PBEsol predicts that a neutral Lu interstitial in Lu3AlO6 (R-3) (40-atom cell, from the pure elements) has a formation energy E_f of 4.99 eV. HSE06 gives Vac(Br) (q = 0) (next to 8 Br, 2 La, 1 Na and 1 Sr) in sodium strontium lanthanum bromide NaSrLaBr6 (P3, no. 143) (27-atom cell, μ_i = μ_i(pure element)) a formation energy E_f of 3.64 eV. r2SCAN+D3(BJ)-ATM predicts that Mg(Al) (q = 0) in magnesium gallium aluminum oxide Mg2GaAl3O8 (R3m, no. 160) (56-atom cell, μ_i = μ_i(pure element)) (remark: doubtful: the cell isn't fully relaxed) has a formation energy E_f of 3.87 eV. r2SCAN gives a neutral Co vacancy in Co2NiCuAl4 (P4/mmm) (32-atom cell, from the pure elements) a formation energy E_f of 1.03 eV. SCAN+rVV10 gives Sn(i) (q = 0) in cadmium tin chloride CdSnCl6 (R-3, no. 148) (32-atom cell, μ_i = μ_i(pure element)) (remark: doubtful: it includes the strain energy of another functional's geometry) a formation energy E_f of 0.24 eV. HSE06 gives Al(Ni) (q = 0) in intermetallic NiAgCu4Al2 (R3m, no. 160) (32-atom cell, μ_i = μ_i(pure element)) (remark: doubtful: it includes the strain energy of another functional's geometry) a formation energy E_f of 0.43 eV. SevenNet-0 (machine-learned potential) gives Vac(As) (q = 0) (site 7 of 7) in indium gallium aluminum arsenide InGa5AlAs7 (R3m, no. 160) (42-atom cell, μ_i = μ_i(pure element)) a formation energy E_f of 2.79 eV. r2SCAN+SOC predicts that a neutral Y-on-Ga antisite in Y2Ir3Ga (R-3m) (48-atom cell, from the pure elements) has a formation energy E_f of 1.71 eV. PBEsol gives Vac(N) (q = 0) (next to 3 Cr and 3 Ti) in Ti4CrCN4 (R-3m, no. 166) (40-atom cell, μ_i = μ_i(pure element)) a formation energy E_f of 1.80 eV. PBEsol predicts that Vac(Ge) (q = 0) (site 1 of 7) in tin germanide SnGe13 (Imm2, no. 44) (28-atom supercell, Ge-rich conditions) has a formation energy E_f of 1.59 eV. optB88-vdW predicts that a neutral Ge vacancy (site 11 of 15) in Ge15Si (P1) (32-atom cell, Ge-rich) (remark: doubtful: it includes the strain energy of another functional's geometry) has a formation energy E_f of 1.70 eV. vdW-DF3-opt2 predicts that Vac(Bi) (q = 0) (site 2 of 2) in calcium bismuth oxide Ca3BiO6 (R-3, no. 148) (40-atom cell, μ_i = μ_i(pure element)) (remark: doubtful: it includes the strain energy of another functional's geometry) has a formation energy E_f of 4.07 eV.